Computed values

Task: estimate the DFT (PBEsol) result for a freestanding sheet of HfSn2S6.
Answer: electron effective mass m* 0.56 m0

Q: What does r2SCAN meta-GGA give for La2PbHfO6 (#146)?
A: The electron effective mass m* is 2.05 m0.

Q: What does HSE06 hybrid DFT give for MgHgS2 (P3m1)?
A: The electron effective mass m* is 0.16 m0.

Task: estimate the DFT (PBEsol) result for CaAlCl5 (C2/c) (on the lattice of CaTiCl5).
Answer: electron effective mass m* 0.53 m0

Task: estimate the DFT (PBEsol) result for CsNa2SbSe4 (I-42m) (-0.8% uniaxial strain along [100]).
Answer: electron effective mass m* 0.72 m0

Q: What does WC give for BaTiS4 (#15) (biaxially strained by -2% in the (100) plane) (remark: doubtful)?
A: The electron effective mass m* is 2.39 m0.

Q: What does DFT-LDA give for SiBi4Se7 (#164) (remark: doubtful: the gap is so narrow that the bands may be inverted)?
A: The electron effective mass m* is 0.15 m0.

Task: estimate the r2SCAN meta-GGA result for Ga3Al3Sb2PAs3 (Cm) (+3% uniaxial strain along [100]).
Answer: electron effective mass m* 0.24 m0

Task: estimate the r2SCAN+D3(BJ) result for CdClI (#11).
Answer: electron effective mass m* 0.33 m0

Q: What does HSE06 hybrid DFT give for Rb2BaCd2S4 (#12) (in the unit cell of Cs2BaCd2S4)?
A: The electron effective mass m* is 0.30 m0.

Task: estimate the DFT (PBEsol) result for BaBiSe2F (P4/nmm) (+1.5% uniaxial strain along [110], other dimensions held).
Answer: electron effective mass m* 0.14 m0

Q: What does DFT (PBEsol) give for Mg2CdSn3O6 (#8)?
A: The electron effective mass m* is 0.29 m0.